amorphous Ga-Zn oxide (Ga:Zn = 5:1), Ga atom (neighbours O at 1.82, 1.82 and 1.89 Å; H at 1.58 Å; nearest metal Ga at 3.12 Å; 1.58 Å from the defect) at an O vacancy holding two H (charge +2; as one H on metal and a hydroxyl; the missing O was bonded to 3 Ga; nearest metals Ga at 1.8 Å, Ga at 2.0 Å, Ga at 2.2 Å, Ga at 3.1 Å and Zn at 3.6 Å)
functional: LAK ΔSCF on r²SCAN geometries
remark: not checked against measurements; a learned potential made the glass; without the cell's charged background, about 0.2 eV higher per unit of positive charge
Ga 2p core-level binding energy shift relative to the Ga average in the defect-free film: 0.29 eV